DFT results

## Mo adatom on a free-standing 1T-ZrS2 monolayer containing a single top-layer S vacancy, initial adsorption site, atom arriving from below
r²SCAN+rVV10 results
net atomic charge of Mo from Bader analysis: 0.39 e
μ_Mo (Hirshfeld): 1.43 μ_B
spin moment of the whole cell (N↑ − N↓): 2 μ_B
shortest Mo–S distance d_min: 2.33 Å
shortest Mo–Zr distance d_min: 2.89 Å